Simulation summary

- Na2SrP2S6·8H2O in C2/c: HSE06 calculated E_gap 4.5 eV
- HfMnNi6 in P4/mmm: r2SCAN plasma energy ħω_p 3.53 eV, Fermi velocity vF (rms) 3.35 ×10⁵ m/s, electrical resistivity times electron MFP 16.9 ×10⁻¹⁶ Ω m², lowest Drude plasma frequency 2.34 eV, plasma frequency along the direction where it is highest 3.99 eV, product of bulk resistivity and mean free path (ρ0λ) along the optimal axis 13.9 ×10⁻¹⁶ Ω m²
- Na2ScOsO6 in C2/m: r2SCAN volume per atom 12 Å3/atom
- RhPt6Sn in P4/mmm: r2SCAN logarithmic volume derivative of the magnetic moment 3.00, bulk modulus B 236 GPa
- C7H7Cl2N in P21/c: r2SCAN+rVV10 average QTAIM charge of C 0.18 e, average QTAIM charge of H 0.09 e, average QTAIM charge of N -1.29 e, average QTAIM charge of Cl -0.30 e
- Ti2RhCu in I4/mmm: r2SCAN 400–700 nm absorption cross section per volume of a sphere in water in the small-particle limit 16 μm²/μm³, 700–1350 nm absorption cross section per volume of a sphere in water in the small-particle limit 5.1 μm²/μm³
- Fe5Sn(PO4)6 in R3: r2SCAN+U total spin magnetic moment with spin-orbit coupling 4.00 μB per formula unit
- Zr2Ru5GeSi2 in P4/mbm: r2SCAN unscreened plasma energy of the conduction electrons 2.46 eV, smallest principal value of unscreened ħω_p 1.10 eV, lowest plasmon energy 20.99 eV, total solar absorptance of an opaque surface 50 %, luminous transmittance of a 10 nm thick film 23 %, width of the hyperbolic frequency range 0.37 eV
- Pd4Ag3Au4 in Immm: r2SCAN average QTAIM charge of Pd -0.02 e, average QTAIM charge of Ag 0.23 e, average QTAIM charge of Au -0.15 e
- Ac4AlTe3 in Pm-3m: r2SCAN+rVV10 interband part of Im ε(ω) at a photon energy of 3 eV 4.7, interband part of Im ε(ω) at a photon energy of 5 eV 7.0
- CsTl2In3F12 in R-3m: r2SCAN electric field gradient (EFG) Vzz at indium nuclei -9.70 ×10²¹ V/m², η of the EFG at In 0.25, abs(CQ) for In 181 MHz, maximum indium nuclear quadrupole resonance (NQR) frequency 30.0 MHz
- stillwellite-type BaBPO5: r2SCAN electric field gradient (EFG) Vzz at barium nuclei -11.2 ×10²¹ V/m², η of the EFG at Ba 0.10, abs(CQ) for Ba 64.0 MHz, maximum barium nuclear quadrupole resonance (NQR) frequency 32.0 MHz, electric field gradient (EFG) Vzz at boron nuclei -0.85 ×10²¹ V/m², η of the EFG at B 0.73
- LiNbSeS in P-3m1: HSE06 calculated E_gap 1.0 eV
- CsNaRuF6 in P312: r2SCAN shifted to the HSE06 gap index of refraction at 589 nm for light polarized perpendicular to the c-axis 1.49, RI at 589 nm (along c) 1.48
- Hf2Mn in Fd-3m: r2SCAN magnitude of the spin contribution to the manganese magnetic moment in the presence of SOC 3.03 Bohr magnetons
- AcInTeO6 in P-31c: r2SCAN shifted to the HSE06 gap index of refraction at 589 nm for light polarized perpendicular to the c-axis 1.88, RI at 589 nm (along c) 1.86